bare (111) face of copper, reaction C11H19O2* + H2O → Hthd + OH* at a full inhibitor layer of 2,2,6,6-tetramethyl-3,5-heptanedione (enol) (bound by Hthd → C11H19O2* + ½ H2; 1.3 per nm²), A = 1.48 nm², P = 10 Pa / transition-state theory on r²SCAN+rVV10 (remark: this method missed its lab check on layers' densities and losses; includes a rearrangement of the surface) / Arrhenius activation energy of the reaction from the adsorbed state (250 °C) 0.32 eV / log10 of the prefactor of the reaction from the adsorbed state in s⁻¹ (250 °C) 12.3 / log10 of the rate constant of the reaction from the adsorbed state in s⁻¹ (250 °C) 9.2
methylated a-SiO2 (SiOCH model) with 2.8 Si-CH3 and 1.4 OH per nm², reaction [C4H10O3Si]H* + RuO4 → [C4H10O3Si]ORuO2(OH)* at a full inhibitor layer of butyltrihydroxysilane (bound by Si(nBu)(OH)3 → SiC4H11O3* + H*; 2.8 per nm²), A = 1.45 nm², P = 10 Pa / transition-state theory on r²SCAN+rVV10 (remark: not checked against measurements; an unconfirmed saddle; one patch of a glass that a learned potential made; the slab may have a lower form; with estimated vibrations) / Arrhenius activation energy of the reaction from the adsorbed state (250 °C) 0.91 eV / log10 of the prefactor of the reaction from the adsorbed state in s⁻¹ (250 °C) 12.4 / log10 of the rate constant of the reaction from the adsorbed state in s⁻¹ (250 °C) 3.6 / log10 of the reverse rate constant in s⁻¹ (250 °C) 0.2 / log10 of the forward rate per site in s⁻¹, ignoring the reverse reaction (250 °C) -3.6
bare Ru(0001), reaction HfCl4 → HfCl3* + Cl* at a full inhibitor layer of pyridine (bound by pyridine → pyridine*; 2.5 per nm²), 1.57 nm² cell, gas at 10 Pa / transition-state theory on r²SCAN+rVV10 (remark: not checked against measurements; the inhibitors move aside, over an unknown barrier; with estimated vibrations) / Arrhenius activation energy of the reaction from the adsorbed state (250 °C) 0.37 eV / log10 of the prefactor of the reaction from the adsorbed state in s⁻¹ (250 °C) 13.1 / log10 of the rate constant of the reaction from the adsorbed state in s⁻¹ (250 °C) 9.6 / log10 of the reverse rate constant in s⁻¹ (250 °C) 3.4 / log10 of the forward rate per site in s⁻¹, ignoring the reverse reaction (250 °C) 4.1
Si(100)-(2×1) with Cl-Si-Si-Cl surface dimers (one Cl per dimer atom), reaction Cl* + Si2H6 → H* + SiH2(SiH3)Cl, A = 1.18 nm², P = 10 Pa / transition-state theory on r²SCAN+rVV10 (remark: this method missed its lab check on sticking probabilities; a lower, reacted state exists) / Arrhenius activation energy of the reaction from the adsorbed state (250 °C) 1.56 eV / log10 of the prefactor of the reaction from the adsorbed state in s⁻¹ (250 °C) 11.1 / log10 of the rate constant of the reaction from the adsorbed state in s⁻¹ (250 °C) -3.9 / log10 of the reverse rate constant in s⁻¹ (250 °C) -0.3 / log10 of the reaction probability per collision (250 °C) -17.6
(111)-oriented TiN terminated by a full monolayer of fluorine instead of the next plane of nitrogen, reaction F* + aniline → NHPh* + HF, A = 0.93 nm², P = 10 Pa / transition-state theory on r²SCAN+rVV10 (remark: this method missed its lab check on sticking probabilities) / Arrhenius activation energy of the reaction from the adsorbed state (250 °C) 2.28 eV / log10 of the prefactor of the reaction from the adsorbed state in s⁻¹ (250 °C) 11.4 / log10 of the rate constant of the reaction from the adsorbed state in s⁻¹ (250 °C) -10.6 / log10 of the reverse rate constant in s⁻¹ (250 °C) 2.4 / log10 of the reaction probability per collision (250 °C) -22.8
a-HfO2 (6.7 OH/nm²), reaction O-H* + Hf(NMe2)4 → O-Hf(NMe2)3* + HNMe2 (Hf(NMe2)4 = tetrakis(dimethylamido)hafnium) at a full inhibitor layer of 3-hexyne (bound by hexyne + H* → C6H11*; 2.5 per nm²), less one molecule per cell,, A = 1.19 nm², P = 10 Pa / transition-state theory on optB88-vdW//r²SCAN+rVV10 (remark: not checked against measurements; one patch of a glass that a learned potential made; with estimated vibrations) / Arrhenius activation energy of the reaction from the adsorbed state (250 °C) 0.26 eV / log10 of the rate constant of the reaction from the adsorbed state in s⁻¹ (250 °C) 5.6 / log10 of the reverse rate constant in s⁻¹ (250 °C) 5.4 / log10 of the reaction probability per collision (250 °C) -1.9
a-Al2O3 (7.2 OH/nm²), reaction O-H* + Mo(PhEt)2 → O-Mo(PhEt)(PhEt·H)* (Mo(PhEt)2 = bis(ethylbenzene)molybdenum) at a full inhibitor layer of (dimethylamino)trimethylsilane (bound by SiMe3(NMe2) + H* → SiC3H9* + C2H7N; 2.7 per nm²), less one molecule per cell,, A = 1.11 nm², P = 10 Pa / transition-state theory on r²SCAN+rVV10 (remark: not checked against measurements; crowded by its periodic images; one patch of a glass that a learned potential made; the slab has a lower form; with estimated vibrations) / Arrhenius activation energy of the reaction from the adsorbed state (250 °C) 1.62 eV / log10 of the prefactor of the reaction from the adsorbed state in s⁻¹ (250 °C) 12.2 / log10 of the rate constant of the reaction from the adsorbed state in s⁻¹ (250 °C) -3.3 / log10 of the forward rate per site in s⁻¹, ignoring the reverse reaction (250 °C) -9.6
bare W(110), reaction Mo(PhEt)2 → C16H19Mo* + H* (by C-H scission; Mo(PhEt)2 = bis(ethylbenzene)molybdenum) at a full inhibitor layer of trimethoxy(propyl)silane (bound by Si(nPr)(OMe)3 → SiC5H13O2* + CH2O* + ½ H2; 2.0 per nm²), 1.48 nm² cell, gas at 10 Pa / transition-state theory on optB88-vdW//r²SCAN+rVV10 (remark: not checked against measurements; the inhibitors move aside, over an unknown barrier; with estimated vibrations) / Arrhenius activation energy of the reaction from the adsorbed state (250 °C) 2.03 eV / log10 of the rate constant of the reaction from the adsorbed state in s⁻¹ (250 °C) -7.9 / log10 of the reverse rate constant in s⁻¹ (250 °C) 7.4 / log10 of the reaction probability per collision (250 °C) -17.0
wurtzite-structure (B4) CoO(0001) with 5.7 bridging OH per nm², standing in for the native oxide of cobalt, reaction O-H* + Hf(NMe2)4 → O-Hf(NMe2)3* + HNMe2 (Hf(NMe2)4 = tetrakis(dimethylamido)hafnium) at a full inhibitor layer of acetylacetone (enol) (bound by Hacac + OH* → C5H7O2* + H2O; 2.8 per nm²), A = 1.40 nm², P = 10 Pa / transition-state theory on optB88-vdW//r²SCAN+rVV10 (remark: not checked against measurements; from a constrained structure, not a true saddle; the true top may be higher; this method nearly closes the oxide's gap; with estimated vibrations) / Arrhenius activation energy of the reaction from the adsorbed state (250 °C) 1.49 eV / log10 of the rate constant of the reaction from the adsorbed state in s⁻¹ (250 °C) -4.4 / log10 of the reverse rate constant in s⁻¹ (250 °C) 6.7 / log10 of the reaction probability per collision (250 °C) -15.6
amorphous Si3N4 with 4.3×10¹⁴ cm⁻² NH2 and 4.3×10¹⁴ cm⁻² NH, reaction N-H* + HfCp2Me2 → N-Hf(C5H5)2Me* + CH4 (HfCp2Me2 = bis(cyclopentadienyl)dimethylhafnium), A = 1.16 nm², P = 10 Pa / transition-state theory on HSE06-D3(BJ)//r²SCAN+rVV10 (remark: r2SCAN+rVV10 missed its lab check on sticking probabilities; its edge-sharing tetrahedra may be unusually reactive; one patch of a glass that a learned potential made; the slab has a lower form) / Arrhenius activation energy of the reaction from the adsorbed state (250 °C) 0.85 eV / log10 of the rate constant of the reaction from the adsorbed state in s⁻¹ (250 °C) 2.6 / log10 of the reverse rate constant in s⁻¹ (250 °C) -9.3 / log10 of the reaction probability per collision (250 °C) -6.7
bare Mo(110), reaction MoO2Cl2 → MoO2Cl2* (between the inhibitors) at a full inhibitor layer of trimethoxy(propyl)silane (bound by Si(nPr)(OMe)3 → SiC5H13O2* + CH2O* + ½ H2; 2.0 per nm²), 1.54 nm² cell, gas at 10 Pa / transition-state theory on r²SCAN+rVV10 (remark: not checked against measurements; from a constrained structure, not a true saddle; the adsorbed precursor is ionized, so this holds only at about one per cell; the top may be a constrained point on the way into the layer; with estimated vibrations) / Arrhenius activation energy of the reaction from the adsorbed state (400 °C) 0.07 eV / log10 of the prefactor of the reaction from the adsorbed state in s⁻¹ (400 °C) 11.8 / log10 of the rate constant of the reaction from the adsorbed state in s⁻¹ (400 °C) 11.3
hydroxylated m-ZrO2(-111) surface (4.5 bridging OH/nm²), reaction [C2H5O]* + Hf(NMe2)4 → NMe2* + [C2H5O]Hf(NMe2)3 (Hf(NMe2)4 = tetrakis(dimethylamido)hafnium) at a full inhibitor layer of ethanol (bound by EtOH + OH* → C2H5O* + H2O; 4.5 per nm²), A = 1.33 nm², P = 10 Pa / transition-state theory on ωB97M-V//r²SCAN+rVV10 (remark: not checked against measurements; from a constrained structure, not a true saddle; with estimated vibrations) / Arrhenius activation energy of the reaction from the adsorbed state (250 °C) 1.15 eV / log10 of the rate constant of the reaction from the adsorbed state in s⁻¹ (250 °C) -4.0 / log10 of the reaction probability per collision (250 °C) -17.0
a-Ta2O5 (4.7 OH/nm²), reaction O-H* + HfCl4 → O-HfCl3* + HCl at a full inhibitor layer of acetylacetone (enol) (bound by Hacac + OH* → C5H7O2* + H2O; 3.1 per nm²), less one molecule per cell,, A = 1.27 nm², P = 10 Pa / transition-state theory on rev-vdW-DF2//r²SCAN+rVV10 (remark: not checked against measurements; from a constrained structure, not a true saddle; one patch of a glass that a learned potential made; the slab has a lower form; with estimated vibrations) / Arrhenius activation energy of the reaction from the adsorbed state (250 °C) 0.71 eV / log10 of the rate constant of the reaction from the adsorbed state in s⁻¹ (250 °C) 6.2 / log10 of the reverse rate constant in s⁻¹ (250 °C) 11.6 / log10 of the reaction probability per collision (250 °C) 0.0
amorphous Si2N2O with 1.7 NH2, 3.4 OH and 3.4 NH per nm², reaction N-H* + Ge2H6 → N-GeH3* + GeH4, 1.18 nm² cell, gas at 10 Pa / transition-state theory on r²SCAN+rVV10 (remark: this method missed its lab check on sticking probabilities; a higher saddle may lie on the way; an approximate top, which may be no true saddle; its edge-sharing tetrahedra may be unusually reactive; one patch of a glass that a learned potential made; the slab has a lower form; with estimated vibrations) / Arrhenius activation energy of the reaction from the adsorbed state (250 °C) 1.73 eV / log10 of the prefactor of the reaction from the adsorbed state in s⁻¹ (250 °C) 11.8 / log10 of the rate constant of the reaction from the adsorbed state in s⁻¹ (250 °C) -4.8 / log10 of the reverse rate constant in s⁻¹ (250 °C) -0.5 / log10 of the reaction probability per collision (250 °C) -17.3